PBEsol gives LaSc2Zn [P4mm, #99] a ΔEf of -0.10 eV atom⁻¹.
HSE06 gives Cu2In2Te3S [C2, #5] a ΔEf of -0.46 eV atom⁻¹.
MS0 predicts that Ta4W2Ru3 [P-3m1, #164] has a ΔEf of -0.16 eV atom⁻¹.
LDA gives ScCuOS [P4/nmm, #129] (remark: doubtful: it includes the strain energy of another functional's geometry) a ΔEf of -2.13 eV atom⁻¹.
HSE06 gives VCrB [Ima2, #46] a ΔEf of -0.21 eV atom⁻¹.
MACE-MPA-0 (machine-learned potential) gives YRuGa5 [P4/mmm, #123] a ΔEf of -0.51 eV atom⁻¹.
optB88-vdW predicts that TaMoSiC3 [P3m1] has a ΔEf of 0.12 eV atom⁻¹.
PBEsol predicts that Ga2SiSe [I-42d, #122] has a ΔEf of -0.23 eV atom⁻¹.